Simulation summary

With r2SCAN+rVV10, we obtain for an In atom (bonded to Cl, and to Si of the surface) of intact adsorbed InCl3 on pristine NiSi(010) in the Pnma setting with b as the smallest lattice parameter (at a coverage of 0.89/nm²) (remark: the thin slab distorts; the surface is metastable, as it has a lower form; partly dissociated, with a bond stretched by over 18%; at best metastable, as a reacted form is lower) a bond distance R(In–Cl) of 2.48 Å, a length of the In-Si bond to the substrate of 2.65 Å and a z coordinate relative to the highest non-hydrogen atom of the slab without adsorbate of 2.0 Å.